Simulation summary

Task: estimate the LDA result for ordered Mo0.25W0.75S2 [Imm2, No. 44] ((010) in-plane biaxial strain of -2%) (remark: doubtful).
Answer: mean electron mass 0.43 electron masses

Q: What does r²SCAN give for GaLi2 [Cmcm, No. 63] (+1.5% equibiaxial strain in (010), other strain components zero)?
A: The density of states within about 0.2 eV of the Fermi level is 0.216 states/eV per atom, the energy relative to the unstrained cell is 1.145 meV/atom and the mean in-plane stress, positive in tension is 1.265 GPa.

Q: What does PBE+U give for Ni3B2MnO8 [Pmc21, No. 26]?
A: The largest spin moment on one atom is 3.480 μB.

Q: What does PBEsol give for Mg5ZnO6 [Cmmm] (+1% biaxial strain in the (001) plane)?
A: The lattice constant a is 4.264 Å, the lattice constant b is 12.79 Å, the lattice constant c is 4.192 Å, the density is 4.109 g/cm³, the mean distance to the nearest neighbour is 2.096 Å and the shortest distance from Zn to its first shell of neighbours is 2.096 Å.